Simulation summary

| Crystal | Symmetry | System | Functional | Volume [Å³ per atom] |
|---|---|---|---|---|
| Ba8LaYC10 | P4 | - | DFT-PBEsol | 22.4 |
| Ti8SiC3 | R-3m | ε_biax = +2.4% in the (10-10) plane | DFT-PBEsol | 14.9 |